crystal & space group & system & functional & remark & result \\
\hline
ZrSSe(110) slab & Imma, no. 74 & 10.7 Å film & DFT-PBE & - & electron affinity 5.18 eV \\
naquite (iron monosilicide) & - & (001) facet, 11.2 Å film & rev-vdW-DF2 & doubtful & work function 4.81 eV \\
3C-carborundum(110) slab & - & 9.3 Å film, hydrogen-capped & HSE06@PBE & - & electron affinity 2.70 eV \\
WSiC$_2$(10$\bar{1}$0) slab & P6$_3$mc, no. 186 & 5.4 Å film & DFT-PBE & doubtful & density of states within about 0.2 eV of the Fermi level 0.239 states/eV per atom \\
Cd$_2$SSe(11$\bar{2}$0) slab & P3m1, no. 156 & 8.4 Å film & DFT-HSE06 & - & ionization energy 6.58 eV \\
phenacite-type trigermanium tetranitride(0001) slab & - & 4.6 Å film & DFT-PBE & doubtful: it includes the strain energy of another functional's geometry & surface energy 2.02 J/m² \\
YAgAu$_3$In & R3m, no. 160 & - & DFT-PBEsol & doubtful: it includes the strain energy of another functional's geometry & energy of mixing from YAg4In and YAu4In in the F-43m structure -22.04 meV/atom \\
zircon-type LuVO4 & I41/amd & neutral V vacancy, 36-atom cell, from the pure elements & DFT-PBE & - & formation energy 16.38 eV \\